Formula	Symmetry	System	Theory	Result	observed
In₂S₃	R3̄c, no. 167	-	DFT-PBE	calculated lowest direct bandgap 0.420 eV	In2S3 (β, I41/amd): smallest direct gap 2.03 eV (300 K, optical)
NbS₂Te₂W	P3m1, no. 156	+1% uniaxial deformation along [11̄00]	DFT-PBE	average DOS within approximately ±0.2 eV of the Fermi level 0.631 states/eV per atom	-